At the DFT-r2SCAN level, monoclinic AsGa2Hf4Ni4Sb (space group #6) shows a mass per unit volume of 11.24 g cm⁻³, a ΔE vs. competing phases of 105 meV per atom, a cohesive energy per atom of 5.25 eV/atom and an electronic DOS g(EF) of 0.26 per eV per atom.